{"compound": "(10-10) NiPdSi surface", "space_group": "P-62m", "system": "d_slab = 5.3 Å", "method": "GGA-PBEsol", "DOS within ~0.2 eV of EF [states/eV per atom]": 0.398}
{"compound": "(100) PdCo surface", "space_group": "C2/m", "system": "d_slab = 17.4 Å", "method": "r²SCAN", "DOS within ~0.2 eV of EF [states/eV per atom]": 0.854, "near-EF spin polarization [%]": -70.07, "maximum site-projected spin moment [μB]": 2.220}
{"compound": "(10-10) Bi2Nb3Ti3 surface", "space_group": "R32", "system": "d_slab = 10.8 Å", "method": "GGA-PBEsol", "DOS within ~0.2 eV of EF [states/eV per atom]": 1.010}
{"compound": "Hf4CN", "space_group": "Cmmm", "method": "r2SCAN+rVV10", "DOS within ~0.2 eV of EF [states/eV per atom]": 0.408}
{"compound": "(10-10) Ni2CoSi6 surface", "space_group": "P-3m1", "system": "d_slab = 6.6 Å", "method": "GGA-PBEsol", "DOS within ~0.2 eV of EF [states/eV per atom]": 0.534}
{"compound": "ZrHfSi2", "system": "thin film exposing the (100) face, ~11 Å thick, indexed on the ordered crystal's axes, outermost Zr replaced by Ti", "method": "GGA-PBEsol", "DOS within ~0.2 eV of EF [states/eV per atom]": 0.574}
{"compound": "(100) ThGeTe surface", "space_group": "I4/mmm", "system": "d_slab = 4.2 Å", "method": "GGA-PBEsol", "remark": "doubtful", "DOS within ~0.2 eV of EF [states/eV per atom]": 0.827}
{"compound": "(010) MoPt2-type Pt2V surface", "system": "d_slab = 9.5 Å", "method": "GGA-PBE", "DOS within ~0.2 eV of EF [states/eV per atom]": 1.198}